First-principles data

Formula & Symmetry & Case & Theory & Result \\
\hline
MoN2W & P3m1, No. 156 & - & DFT (PBEsol) & lattice constant a 2.904 Å; lattice constant c 6.312 Å \\
PbFCl-type BaClF & - & - & DFT (LDA) & hole mass (harmonic mean over directions) 1.354 m_e \\
Al4As2PSb & Pmm2, No. 25 & neutral Sb vacancy defect (Vac_Sb), 32 atoms per supercell & DFT (r2SCAN) & theoretical widest gap near the Fermi level 0.401 eV; theoretical gap between filled and empty levels 0.262 eV \\
BGaP2 & Pmc21, No. 26 & - & DFT (PBEsol) & lattice constant a 3.453 Å; lattice constant b 6.156 Å; lattice constant c 5.798 Å; density 3.839 g/cm³; mean distance to the nearest neighbour 2.070 Å; mean distance from B to its 4 nearest neighbours 2.014 Å \\
Si3CGe2 & P3m1 & (11-20) surface, 3.6 Å film & DFT (PBE) & electron affinity 4.4 eV \\
InO3Y & R3c, No. 161 & - & DFT (PBEsol) & lattice constant a 5.635 Å; lattice constant c 14.74 Å \\
Nb3Ru4Ta & - & (010) thin film, ca. 12 Å thick, in the ordered crystal's own setting, outermost Nb sites occupied by W & WC & work function 4.8 eV \\
(0 0 1) AgCa surface & Cmcm, No. 63 & t_film = 13.7 Å & DFT (LDA) & work function 3.2 eV \\